| compound | symmetry | case | theory | theoretical band gap [eV] | expt. |
|---|---|---|---|---|---|
| CsPS3 | Immm, no. 71 | - | MS1 | 2.56 | - |
| CaLaAsSe | R3m, no. 160 | (11-20) facet, film thickness 12.8 Å | r2SCAN | 0.97 | - |
| CaAg2Zn2 | I4/mmm, no. 139 | - | vdW-DF3-opt1 | 0.00 | - |
| La4Y4Sc | I4/mmm, no. 139 | (100) facet, film thickness 10.6 Å | HSE06 | 0.00 | - |
| Co2Pt | I4/mmm | (110) surface, 7.4 Å film | HISS | 0.00 | - |
| Sr2Ru3O8 | C2/m, no. 12 | (110) facet, film thickness 16.2 Å | HSE06 | 1.62 | - |
| vanadium tetraphosphide (VP4) | - | (001) surface slab, about 8 Å thick, with antimony in place of the outermost phosphorus | r2SCAN | 0.00 | - |
| Hf4SiP | P4/mcc, no. 124 | - | r2SCAN+SOC | 0.00 | - |
| TiNi5 | Cmmm, no. 65 | (010) facet, film thickness 5.3 Å | MS-PBEl | 0.00 | - |
| potassium cuprate(III) (KCuO2) | Cmcm, no. 63 | (100) facet, film thickness 4.5 Å | HSEsol | 3.05 | - |
| Ta3Al2 | P4/mbm, no. 127 | (100) facet, film thickness 13.8 Å | HISS+SOC | 0.00 | - |
| CsNiC2N2Br | I4/mmm, no. 139 | - | HSE06 | 2.76 | - |
| Nb6Ru7 | R-3m | - | HISS | 0.00 | - |
| IrPTe | Pbca | (001) surface, 12.2 Å film | LDA | 0.62 | - |
| ordered In0.375Ga0.125Al0.5Sb | Pm, no. 6 | - | HSE06 | 0.94 | - |
| Pt2Pd7 | P-62m, no. 189 | - | HSE06 | 0.00 | - |
| Pt2Cu | I4/mmm, no. 139 | - | HSE12 | 0.00 | - |
| Cs2KIrF6 | Fm-3m, no. 225 | (110) facet, film thickness 12.8 Å | r2SCAN | 2.62 | - |
| ordered Cs0.8K0.2H | - | (11-20) surface slab, thickness: approx. 9 Å, indexing: ordered cell, substitution: Rb for outermost Cs | HSEsol | 3.13 | - |
| Li2H6PtO6 | P-3, no. 147 | - | HSEsol | 4.51 | - |
| Ca2SiO4 | C2/c | (001) surface, 11.9 Å film | PBEsol | 4.12 | - |
| VMoC | P3m1, no. 156 | (11-20) facet, film thickness 7.4 Å | BEEF-vdW | 0.00 | bulk VMoC (hexagonal): band gap 0 eV (a metal, no gap) |
| CaLaIrCu | Amm2, no. 38 | - | HSE06 | 0.00 | - |
| MgGeF4 | P1, no. 1 | isolated sheet, 2-layer-thick film | HSE06 | 5.86 | - |
| 1T-tantalum carbosulfide | - | isolated sheet, 2-layer-thick film | HSE06+D3(BJ) | 0.00 | - |
| Hf2Ti2Ni4Si3Ge | Cm | - | HSE06 | 0.90 | - |
| K2VBr6 | C2/m, no. 12 | - | HSE06 | 1.80 | - |
| ThAu2In | - | (110) surface slab, about 12 Å thick, with mercury in place of the outermost gold | HSE06 | 0.00 | - |
| TaIrO4 | C2/m | (100) surface, 5.9 Å film | HSE06 | 2.77 | - |
| Pd2AuCuSn4 | P-3m1, no. 164 | (10-10) facet, film thickness 10.7 Å | r2SCAN | 0.00 | - |
| ordered Hg0.2Zn0.8Se0.4Te0.6 | R3m, no. 160 | - | HISS | 0.92 | - |
| Cu8In | I4/mmm, no. 139 | (100) facet, film thickness 3.9 Å | r2SCAN+D3(BJ) | 0.00 | - |